DFT results

| compound | space group | method | remark | highest-frequency Γ mode without LO–TO splitting [cm⁻¹] |
|---|---|---|---|---|
| Cd₂Mg₃Se₂Te₃ | Cm | SevenNet-l3i5 (machine-learned potential) | without LO-TO splitting | 261 |